Crystal  Space group  Case  Method  Remark  Result
Sn3S4Se2  C2/m, no. 12  uniaxially strained by -4.5% along [010]  r2SCAN+D3(BJ)  without LO-TO splitting  highest zone-center phonon 341 cm-1
HfZr2Se5S  Cm, no. 8  -  HSE06+D3  -  computed band gap 1.16 eV
Hf3NbCN3  Pm-3m, no. 221  -  hybrid DFT (HSE06)  -  volume 11.5 Å³/atom
Cs4Na2Li2TeSe3  Fmm2, no. 42  pressure: 3 GPa  hybrid DFT (HSE06)  -  volume 29.6 Å³/atom